* amorphous Ga2O3, O atom (bonded to 3 Ga; 3.85 Å from the defect) at an O vacancy holding two H (charge 0; as two H on metals; the missing O was bonded to 3 Ga; nearest metals Ga at 1.8 Å, Ga at 1.9 Å, Ga at 2.0 Å, Ga at 2.8 Å and Ga at 3.2 Å): r2SCAN meta-GGA (remark: not checked against measurements; a learned potential made the glass; with the core hole its sign may differ) initial-state O 1s binding energy relative to the average for oxygen in the defect-free film 0.51 eV, initial-state contribution to the O 1s binding energy shift, referenced to the same atom with no defect present 0.01 eV
* slab of Si(111) whose top-layer atoms are each capped with one H, etch step (*Si)3SiCl + HF(g) → (*Si)2SiClF + *SiH (HF breaking the Si-Si back bond), A_cell = 1.15 nm²: HSE06-D3(BJ)//r²SCAN+rVV10 (remark: r2SCAN+rVV10 missed its lab check on barriers; other bonds change too) E(TS) − E(adsorbed reactants) 2.24 eV, transition state energy E_TS referenced to the free reactants 2.02 eV, backward activation energy E_a,b 2.08 eV
* fluorinated α-Al2O3(0001) (15.3 bridging F nm⁻²), recoil ejection of Al from the surface, kick along the outward normal to the Al atom, which has 6 Al-O bonds to the surface and lies 2.89 Å below the highest atom, 1.37 nm² cell at 0 K, one trajectory after a recoil of 16.96 eV, the departing fragment being the kicked atoms with any ligands that hung on them, less any that have broken away: r²SCAN molecular dynamics Δz of the departing fragment at 50.58 fs 3.54 Å, Δz of the departing fragment at 80.56 fs 4.03 Å, Δz of the departing fragment at 107.56 fs 4.51 Å, Δz of the departing fragment at 128.56 fs 5.08 Å, Δz of the departing fragment at 143.55 fs 5.51 Å
* ordered Hf0.5Zr0.5O2 in Pc, No. 7, substitutional Ag on the Hf site (Ag_Hf), μ_tot(q = -1) = 0 μB, μ_tot(q = -2) = 1 μB: r²SCAN + one-dimensional multiphonon theory with HSE06 coupling (remark: the host also self-traps holes; other routes probably dominate; depends on where the coupling is taken; such values missed their lab check badly, and real capture can be far faster) hole trapping cross-section at 300 K, direct multiphonon mechanism, trap charge -2 before capture 2.8e-16 cm²
* amorphous In-Zn oxide (In:Zn = 1:2), O atom (neighbours Zn at 1.91 Å (which has 4 O), Zn at 2.01 Å (5 O), Zn at 2.06 Å (4 O), In at 2.12 Å (6 O)), defect-free, quenched sample 7, 1 eV broadening, energy scale calibrated to ZnO's measured peak: LAK with a full core hole on r²SCAN geometries (remark: not checked against measurements; a learned potential made the glass) maximum cross-section σ_max of the 1st of 5 O K-edge absorption peaks 0.83 Mb, peak absorption cross section at the oxygen K edge (2nd peak out of 5) 0.74 Mb, O K-edge XANES peak cross-section (peak 3 of 5) 0.83 Mb, O K-edge absorption cross section at the 4th of 5 peaks 0.43 Mb, O K-edge absorption cross section at the 5th of 5 peaks 0.42 Mb
* Si2H6* → SiH3SiH2* + H* on a RuSi(110) slab (CsCl type, Ru/Si-terminated) with a preadsorbed O coverage of 13.4 nm⁻², slab cell with a surface area of 0.97 nm²: harmonic transition-state theory on optB88-vdW//rev-vdW-DF2 (remark: the same calculation in rev-vdW-DF2 missed its lab check on clean surfaces' barriers; the layer has a lower arrangement that the search missed; the saddle has no imaginary mode on a rigid slab; the surface itself rearranges; may include a further rebuilding of the surface; any barrier to entering the layer is left out; DFT didn't follow the whole path) log10(reaction probability per collision from the gas) at 300 °C, site blocking by the layer ignored -2.1
* single Co adatom on Cu(111) with W in a quarter of its top layer: DFT (PBEsol) (remark: the adatom is metastable, as it's lower once it enters or rearranges the surface; functionals disagree on its spin; the added element's arrangement is assumed) d_min(adatom–W) at the lowest-energy adsorption site 2.12 Å, adatom height at the lowest-energy site, relative to the outermost atom of the clean surface 1.68 Å, Bader charge at the preferred adsorption site -0.04 e, abs(m_s) of the adatom from Hirshfeld partitioning, lowest-energy adsorption site 0.55 μ_B
* gaseous Zr(MeCp)2Me(OMe), name: methoxo(methyl)bis(methylcyclopentadienyl)zirconium: binary-encounter-Bethe (BEB) theory on G0W0 levels//ωB97X-D3(BJ) (remark: not checked against measurements) total electron ionization cross section at 50 eV 42.2 Å², total electron ionization cross section at 70 eV 44.2 Å², total electron ionization cross section at 100 eV 42.7 Å², total electron ionization cross section at 200 eV 33.6 Å², total electron ionization cross section at 500 eV 19.6 Å², total electron ionization cross section at 1000 eV 11.8 Å²